crystal	system	functional	IP [eV]
WSe2	sheet	PBEsol+SOC	4.92
Mo1 Se2	sheet, uniaxially strained in-plane by +1%, normal to a shortest lattice vector	DFT (PBEsol)	5.38